Calculated properties

Q: What does LDA give for the (110) surface of LaYAg2 in Fm-3m (10.4 Å film)?
A: The workfunction is 3.3 eV.

Task: estimate the PBEsol result for a neutral Te vacancy defect (Va_Te) (next to 3 Cr) in InCr₃VTe₈ in R3m (26 atoms per supercell).
Answer: average DOS within approximately ±0.4 eV of the Fermi level 0.385 states/eV per atom, spin polarization near EF 72.29 %, total spin magnetic moment of the cell 21.69 Bohr magnetons and largest on-site spin moment 3.274 Bohr magnetons

Task: estimate the r2SCAN result for an ilmenite-type ZnSnO₃(0001) slab in R3̄ (4.7 Å slab).
Answer: E_surf 0.5 J m⁻²

Task: estimate the HSE06 result for neutral Sr on the Sb site (Sr_Sb) (3-fold site) in Sr₃Pd₄Sb₄ in Pmmm (pure-element reservoirs, 33-atom supercell) (remark: doubtful: it includes the strain energy of another functional's geometry).
Answer: formation energy 1.6 eV

Task: estimate the r2SCAN result for an ordered Hg₀.₂₅Zn₀.₇₅Se(112̄0) slab in P3m1 (8.1 Å slab).
Answer: E_vac − E_VBM 5.9 eV

Task: estimate the N12-SX result for LiUN₂ in I4₁/amd.
Answer: net magnetic moment μ 0.2 μ_B/atom

Q: What does PET-OMAD-S (machine-learned potential) give for Pd6BBi2 in Fm-3m (remark: without LO-TO splitting)?
A: The highest optical phonon frequency at Γ is 525 cm^-1.

Q: What does HSE06 give for a Si atom occupying a Ga lattice site (Si_Ga) in TlGaO₂ in C2/m (site fraction 1/6)?
A: The calculated widest DOS gap near the Fermi level EF is 1.790 eV and the calculated energy separation between the highest filled and lowest empty states is 0.000 eV.

Q: What does r2SCAN give for CuBSTe in I2₁2₁2₁ (remark: doubtful: two programs disagree under PBEsol)?
A: The electron band mass is 0.39 mₑ.

Q: What does PBEsol give for a neutral native N interstitial (Nᵢ) in Ti₃HfCN₃ in Pm3̄m (32 atoms per supercell)?
A: The average DOS within approximately ±0.4 eV of the Fermi level is 0.353 states/eV per atom.

Task: estimate the AM05 result for Sc₂Zr₂Se₃S₃ in Pm.
Answer: average DOS within approximately ±0.4 eV of the Fermi level 0.308 states/eV per atom

Q: What does MACE-MPA-0 (machine-learned potential) give for MnSn₄Se₅ in I4?
A: The formation energy from the elements is -0.4 eV/atom.